At the first-order quasi-harmonic phonons in HSE06 (with r2SCAN's k-mesh correction) level, BaRh$_6$B$_4$ in P6/mmm shows a quasi-harmonic atomic volume at room temperature (HSE06) of 14.31 Å3/atom and an absolute ratio of negative- to positive-Grüneisen mode contributions to thermal expansion at room temperature (HSE06) of 0.00 %.
At the a calculation of the electrons' pair interaction (RPA screening on LDA's bands) level, Sc$_3$Se$_2$S$_2$ in C2/m shows a Fermi-surface-averaged screened Coulomb interaction μ of 0.25.